Crystal, Symmetry, Method, Result
Ag3Ca6Si5, No. 8, r²SCAN, Bader volume averaged over Ca sites 14.9 Å3; Bader volume averaged over Ag sites 25.4 Å3; Bader volume averaged over Si sites 31.4 Å3
C12H13NO8, No. 2, r2SCAN+rVV10, Bader volume averaged over C sites 8.2 Å3; Bader volume averaged over H sites 4.6 Å3; Bader volume averaged over O sites 16.9 Å3; Bader volume averaged over N sites 11.8 Å3
Ga4Sc3Y, No. 123, r²SCAN, Bader volume averaged over Y sites 16.4 Å3; Bader volume averaged over Sc sites 12.6 Å3; Bader volume averaged over Ga sites 25.8 Å3
La3In3Al2, Cmcm, r²SCAN, Bader volume averaged over La sites 26.5 Å3; Bader volume averaged over In sites 32.6 Å3; Bader volume averaged over Al sites 22.5 Å3
Cs3Pb2I2Cl5, I4/mmm, r2SCAN+rVV10, Bader volume averaged over Cs sites 41.5 Å3; Bader volume averaged over Pb sites 23.2 Å3; Bader volume averaged over I sites 60.9 Å3; Bader volume averaged over Cl sites 34.5 Å3
Ag2Cr3NbS8, No. 1, r²SCAN, Bader volume averaged over Ag sites 24.7 Å3; Bader volume averaged over Cr sites 9.5 Å3; Bader volume averaged over Nb sites 11.8 Å3; Bader volume averaged over S sites 25.1 Å3
CrSn3V12, No. 47, r²SCAN, Bader volume averaged over V sites 12.8 Å3; Bader volume averaged over Cr sites 15.5 Å3; Bader volume averaged over Sn sites 22.1 Å3
NaBiCl4 (sodium tetrachlorobismuthate), No. 15, r2SCAN+rVV10, Bader volume averaged over Na sites 9.2 Å3; Bader volume averaged over Bi sites 20.5 Å3; Bader volume averaged over Cl sites 35.6 Å3
AlCl6MgRb, No. 163, r2SCAN+rVV10, Bader volume averaged over Rb sites 28.3 Å3; Bader volume averaged over Mg sites 5.4 Å3; Bader volume averaged over Al sites 4.2 Å3; Bader volume averaged over Cl sites 31.4 Å3
BaTe2Y, No. 166, r2SCAN+rVV10, Bader volume averaged over Ba sites 29.1 Å3; Bader volume averaged over Y sites 17.6 Å3; Bader volume averaged over Te sites 46.1 Å3
Fe7Pt6, No. 166, r²SCAN, Bader volume averaged over Fe sites 10.1 Å3; Bader volume averaged over Pt sites 17.6 Å3
AcPdScTe3, P21/m, r2SCAN+rVV10, Bader volume averaged over Pd sites 20.8 Å3; Bader volume averaged over Sc sites 11.7 Å3; Bader volume averaged over Ac sites 26.1 Å3; Bader volume averaged over Te sites 36.9 Å3